{"formula": "Al2Ni2PtRu", "sg": "P4mm", "case": "neutral platinum-on-aluminum antisite defect (Pt_Al) (8-fold site), 24 atoms per supercell", "xc": "r²SCAN", "average outward movement of the atoms coordinating the defect site [Å]": 0.099, "maximum host-atom displacement Δr_max [Å]": 0.196}
{"formula": "ordered Zn0.2Cd0.8Se0.4S0.6", "sg": "C2", "xc": "DFT-LDA", "remark": "doubtful: it includes the strain energy of another functional's geometry", "E_f [eV per atom]": -0.64}